First-principles data

Formula	Symmetry	Method	Result
KYP2S7	P21/c	r2SCAN	V_zz at the K nucleus -0.44 ×10²¹ V/m²; K-site field-gradient asymmetry parameter 0.76; K quadrupolar coupling magnitude 0.639 MHz; highest K NQR frequency 0.349 MHz; V_zz at the Y nucleus -3.74 ×10²¹ V/m²; Y-site field-gradient asymmetry parameter 0.84
RbHPo	Amm2	r2SCAN+rVV10	V_zz at the H nucleus 3.01 ×10²¹ V/m²; H-site field-gradient asymmetry parameter 0.00; H quadrupolar coupling magnitude 0.208 MHz; highest H NQR frequency 0.156 MHz; V_zz at the Po nucleus 171 ×10²¹ V/m²; Po-site field-gradient asymmetry parameter 0.06
gallium rhodium molybdenum oxide (GaRhMoO6)	P42nm	r2SCAN	V_zz at the Mo nucleus -1.23 ×10²¹ V/m²; Mo-site field-gradient asymmetry parameter 0.93; Mo quadrupolar coupling magnitude 0.653 MHz; highest Mo NQR frequency 0.175 MHz
TiVMo3 intermetallic	Cmcm	r2SCAN	V_zz at the Ti nucleus -0.78 ×10²¹ V/m²; Ti-site field-gradient asymmetry parameter 0.28; Ti quadrupolar coupling magnitude 4.66 MHz; highest Ti NQR frequency 0.991 MHz; V_zz at the V nucleus -0.67 ×10²¹ V/m²; V-site field-gradient asymmetry parameter 0.54
yttrium rhenium boride (YRe4B4)	P42/nmc	r2SCAN	V_zz at the Y nucleus -3.70 ×10²¹ V/m²; Y-site field-gradient asymmetry parameter 0.00; V_zz at the Re nucleus -16.5 ×10²¹ V/m²; Re-site field-gradient asymmetry parameter 0.57; Re quadrupolar coupling magnitude 775 MHz; highest Re NQR frequency 220 MHz
barium thorium technetium oxide (Ba2ThTcO6)	Fm-3m	r2SCAN	V_zz at the O nucleus 2.16 ×10²¹ V/m²; O-site field-gradient asymmetry parameter 0.07; O quadrupolar coupling magnitude 1.34 MHz; highest O NQR frequency 0.400 MHz
sodium chromium hafnium telluride (Na2CrHf2Te6)	C2/m	r2SCAN+rVV10	V_zz at the Na nucleus 0.12 ×10²¹ V/m²; Na-site field-gradient asymmetry parameter 0.94; Na quadrupolar coupling magnitude 0.300 MHz; highest Na NQR frequency 0.170 MHz; V_zz at the Cr nucleus 4.92 ×10²¹ V/m²; Cr-site field-gradient asymmetry parameter 0.25
NaAg(CO3)2	R-3	r2SCAN	V_zz at the C nucleus 2.82 ×10²¹ V/m²; C-site field-gradient asymmetry parameter 0.00; V_zz at the O nucleus 10.8 ×10²¹ V/m²; O-site field-gradient asymmetry parameter 0.76; O quadrupolar coupling magnitude 6.66 MHz; highest O NQR frequency 1.83 MHz
In2Bi	I4/mmm	r2SCAN+rVV10	V_zz at the In nucleus -1.55 ×10²¹ V/m²; In-site field-gradient asymmetry parameter 0.00; In quadrupolar coupling magnitude 28.8 MHz; highest In NQR frequency 4.81 MHz; V_zz at the Bi nucleus 19.4 ×10²¹ V/m²; Bi-site field-gradient asymmetry parameter 0.00
TiVS3	R-3	r2SCAN	V_zz at the Ti nucleus -2.55 ×10²¹ V/m²; Ti-site field-gradient asymmetry parameter 0.00; Ti quadrupolar coupling magnitude 15.2 MHz; highest Ti NQR frequency 3.26 MHz; V_zz at the V nucleus 0.52 ×10²¹ V/m²; V-site field-gradient asymmetry parameter 0.01
C17H16BrClN2Pt	P-1	r2SCAN+rVV10	V_zz at the Br nucleus 73.3 ×10²¹ V/m²; Br-site field-gradient asymmetry parameter 0.11; Br quadrupolar coupling magnitude 547 MHz; highest Br NQR frequency 274 MHz; V_zz at the Cl nucleus 15.6 ×10²¹ V/m²; Cl-site field-gradient asymmetry parameter 0.15
C22H19NOSe	P1	r2SCAN+rVV10	V_zz at the O nucleus -16.9 ×10²¹ V/m²; O-site field-gradient asymmetry parameter 0.12; O quadrupolar coupling magnitude 10.4 MHz; highest O NQR frequency 3.12 MHz; V_zz at the N nucleus -5.80 ×10²¹ V/m²; N-site field-gradient asymmetry parameter 0.07
Hf3NbZn12 intermetallic	P4/mmm	r2SCAN	V_zz at the Nb nucleus -2.93 ×10²¹ V/m²; Nb-site field-gradient asymmetry parameter 0.00; Nb quadrupolar coupling magnitude 22.7 MHz; highest Nb NQR frequency 3.78 MHz
strontium cadmium oxide (SrCd3O4)	Cmmm	r2SCAN	V_zz at the Sr nucleus 1.90 ×10²¹ V/m²; Sr-site field-gradient asymmetry parameter 0.96; Sr quadrupolar coupling magnitude 14.0 MHz; highest Sr NQR frequency 2.15 MHz
Cs3AsCl6	P21/c	r2SCAN+rVV10	V_zz at the As nucleus 0.55 ×10²¹ V/m²; As-site field-gradient asymmetry parameter 0.67; As quadrupolar coupling magnitude 4.16 MHz; highest As NQR frequency 2.23 MHz
CuScTiS4	Imma	r2SCAN	V_zz at the Cu nucleus 0.17 ×10²¹ V/m²; Cu-site field-gradient asymmetry parameter 0.08; Cu quadrupolar coupling magnitude 0.915 MHz; highest Cu NQR frequency 0.458 MHz; V_zz at the Sc nucleus 0.95 ×10²¹ V/m²; Sc-site field-gradient asymmetry parameter 0.33